DFT-LDA predicts that a CuGaP2S6 monolayer with the CuInP2S6 prototype structure (upward dipole, relaxed starting from a polar structure) (remark: not checked against measurements; another form is lower than the polar one) has a valence band maximum relative to the vacuum above of -5.931 eV and a conduction band minimum relative to the vacuum above of -4.305 eV.
PBEsol on r2SCAN geometries gives Cr migration by the vacancy mechanism in Ti2CN (space group I41/amd) (an ordered alloy, on Ti's site, paired with a vacancy of Ti) a magnetic moment of Cr (at the transition state) of 0 μB.
HSE06-D3(BJ)//r2SCAN+rVV10 gives the etch step (*C)3Si• + COF2(g) → (*C)3SiF + COF(g) (the dangling bond taking F from COF2) on 4H-SiC(0001), with one H on each top Si atom (0.98 nm² cell) (remark: on the hexagonally stacked one of this polytype's two terraces) a calculated gap of the thin slab with its surface states (before the step) of 2.21 eV, a highest occupied level of the slab (before the step, relative to vacuum) of -5.63 eV, a lowest unoccupied level of the slab (before the step, relative to vacuum) of -3.42 eV, a calculated gap of the thin slab with its surface states (at the transition state) of 1.11 eV, a calculated gap of the thin slab with its surface states (after the step, with any gaseous product gone) of 3.42 eV and a highest occupied level of the slab (after the step, with any gaseous product gone, relative to vacuum) of -6.71 eV.
harmonic transition-state theory on rev-vdW-DF2 predicts that CH3OH(ads) → CH3O(ads) + H(ads) on Mo(110) at a C6H6 precoverage of 1.7 nm⁻² (A = 1.75 nm²) (remark: this method missed its lab check on clean surfaces' barriers; any barrier to entering the layer is left out) has a log10 of the reaction probability per collision from the gas (300 °C, if the layer doesn't block it) of 0.0.
ωB97M-V//r2SCAN+rVV10 predicts that InMe3 adsorbed on α-quartz SiO2(10-10) with 7.6 vicinal silanols per nm² (molecular adsorbate, areal density 0.76 nm⁻²) (remark: the same calculation in r2SCAN+rVV10 missed its lab check) has an adsorption energy (negative if bound) of -0.78 eV.
r2SCAN on r2SCAN+rVV10 geometries gives intact adsorbed Hf(NMe2)4 on β-Si3N4(10-10) with 4.5 NH2 and 4.5 NH per nm² (coverage 0.76 per nm²) a shift of the vacuum level by the adsorbate (relative to the adsorbate-free surface) of 1.02 eV.
rev-vdW-DF2 predicts that the band of the antisymmetric P-H stretch of PH2 bonded to Si (one mode per cell) at the reacting site after the step PH3(g) → PH2* + H* (at the two atoms of one dimer (bare Si and bare Si)) on adsorbate-free Si0.75Ge0.25(001)-2×1 (simulation cell of 2.4 nm²) (remark: the product may have lower forms) has a harmonic wavenumber of 2268 cm-1.
CCSD(T)//ωB97X-D3(BJ) predicts that the gas-phase dissociative ionization e⁻ + Cu(allyl)2 → Cu(allyl)⁺ + allyl + 2 e⁻ (remark: not checked against measurements) has a thermochemical threshold energy at 0 K of 9.01 eV.